DFT results

Task: estimate the DFT-r2SCAN result for WSi2 (No. 139) (C11b structure, in biaxial tension in (001), equal strains in the plane, free along its normal) (remark: past the first instability in r2SCAN).
Answer: strain energy (at 14% biaxial strain) 616.8 meV/atom, strain energy (at 16% biaxial strain) 760.3 meV/atom and strain energy (at 18% biaxial strain) 903.7 meV/atom